Formula	Symmetry	Functional	Result	experiment
YScIn2Al2N6	Pm	GGA-PBEsol	ρ_calc 6.177 g/cm³; mean nearest-neighbour distance 2.179 angstrom; average distance from Sc to its 6 nearest neighbors 2.242 angstrom; average distance from Y to its 6 nearest neighbors 2.310 angstrom	-
Ga2AlInAsSb3	Cm	GGA-PBEsol	ρ_calc 5.250 g/cm³; mean nearest-neighbour distance 2.581 angstrom; a-axis lattice constant 14.36 angstrom; b 4.313 angstrom; unit-cell parameter c 7.483 angstrom; β (conventional cell) 100.1 degrees	-
Cs2PbSnCl6 (cesium lead tin chloride)	P4/mmm	GGA-PBEsol	ρ_calc 3.885 g/cm³; mean nearest-neighbour distance 2.994 angstrom; a-axis lattice constant 7.856 angstrom; unit-cell parameter c 5.570 angstrom; average distance from Cl to its 2 nearest neighbors 2.780 angstrom	-
Zr3NbW2N6 (zirconium niobium tungsten nitride)	Cm	r²SCAN	ρ_calc 9.854 g/cm³; mean nearest-neighbour distance 2.205 angstrom; a-axis lattice constant 15.49 angstrom; b 3.085 angstrom; unit-cell parameter c 5.771 angstrom; β (conventional cell) 90.23 degrees	-
Sr2LaRuO6 (strontium lanthanum ruthenium oxide)	R-3	GGA-PBEsol	ρ_calc 5.841 g/cm³; mean nearest-neighbour distance 2.106 angstrom; a-axis lattice constant 5.998 angstrom; unit-cell parameter c 13.99 angstrom; average distance from Sr to its 12 nearest neighbors 2.965 angstrom	-
potassium aurate (KAuO2)	P21/c	GGA-PBEsol	ρ_calc 6.972 g/cm³; mean nearest-neighbour distance 2.149 angstrom; a-axis lattice constant 5.769 angstrom; b 4.030 angstrom; unit-cell parameter c 5.560 angstrom; β (conventional cell) 98.89 degrees	KAuO2 (Pmmm): density 7.06 g/cm³ (X-ray powder diffraction)
Hf3SnGe2Si2O16	C2	GGA-PBEsol	ρ_calc 7.725 g/cm³; mean nearest-neighbour distance 1.785 angstrom; a-axis lattice constant 6.745 angstrom; b 10.50 angstrom; unit-cell parameter c 6.748 angstrom; β (conventional cell) 90.03 degrees	-
HfTeO5	Pnma	GGA-PBE	ρ_calc 4.756 g/cm³; mean nearest-neighbour distance 1.858 angstrom; a-axis lattice constant 12.49 angstrom; b 5.870 angstrom; unit-cell parameter c 7.356 angstrom; average distance from Te to its 4 nearest neighbors 1.829 angstrom	-
VTaO4 (vanadium tantalum oxide)	Pmma	GGA-PBEsol	ρ_calc 4.606 g/cm³; mean nearest-neighbour distance 1.859 angstrom; a-axis lattice constant 3.884 angstrom; b 6.140 angstrom; unit-cell parameter c 8.946 angstrom; average distance from Ta to its 5 nearest neighbors 1.957 angstrom	-
LuAP (LuAlO3)	R-3c	GGA-PBE	ρ_calc 8.264 g/cm³; mean nearest-neighbour distance 1.955 angstrom; a-axis lattice constant 5.254 angstrom; unit-cell parameter c 12.61 angstrom	LuAlO3 (perovskite, Pnma): density 8.34 g/cm³ (single crystal)
Tl6Al5GaS3Se9	P31m	PBE+D3(BJ)	ρ_calc 5.782 g/cm³; mean nearest-neighbour distance 2.553 angstrom; a-axis lattice constant 6.711 angstrom; unit-cell parameter c 16.48 angstrom; average distance from Ga to its 4 nearest neighbors 2.602 angstrom; average distance from Al to its 4 nearest neighbors 2.519 angstrom	-
Na2AlGaSi4O12	C2	GGA-PBE	ρ_calc 3.477 g/cm³; mean nearest-neighbour distance 1.736 angstrom; a-axis lattice constant 9.638 angstrom; b 8.746 angstrom; unit-cell parameter c 5.320 angstrom; β (conventional cell) 107.8 degrees	-
HfZr2GeSi2N8	Pm	GGA-PBE	ρ_calc 5.049 g/cm³; mean nearest-neighbour distance 1.861 angstrom; a-axis lattice constant 8.284 angstrom; b 3.212 angstrom; unit-cell parameter c 8.286 angstrom; β (conventional cell) 116.2 degrees	-
LaScAs2O8	I-4m2	GGA-PBE	ρ_calc 4.627 g/cm³; mean nearest-neighbour distance 1.829 angstrom; a-axis lattice constant 7.226 angstrom; unit-cell parameter c 6.346 angstrom; average distance from La to its 8 nearest neighbors 2.455 angstrom; average distance from Sc to its 8 nearest neighbors 2.329 angstrom	-
In2GaAlSb3As	Cm	GGA-PBEsol	ρ_calc 5.311 g/cm³; mean nearest-neighbour distance 2.604 angstrom; a-axis lattice constant 14.55 angstrom; b 4.398 angstrom; unit-cell parameter c 7.611 angstrom; β (conventional cell) 100.1 degrees	-
VGaO3	R32	GGA-PBEsol	ρ_calc 5.704 g/cm³; mean nearest-neighbour distance 1.948 angstrom; a-axis lattice constant 5.033 angstrom; unit-cell parameter c 13.43 angstrom; average distance from Ga to its 6 nearest neighbors 2.009 angstrom	-